SiO2 on Si(001), Si atom (bonded to 4 O at 1.59 to 1.63 Å; 1.6 Å into the amorphous SiO2 from the interface) in a stack
functional: PBEsol ΔSCF on HSE06 geometries
remark: atoms' shifts narrowly missed their lab check; one small model of the interface; the frozen core made Si's shifts 12% too large in test molecules; includes this model's interface dipole
Si 2p binding energy shift relative to the average inside the Si layer: 3.41 eV
ΔE<sub>B</sub>(Si 2p, initial state) relative to the Si interior mean: 1.36 eV
final-state (relaxation) component of the Si 2p chemical shift referenced to the mean peak position inside the silicon: 2.05 eV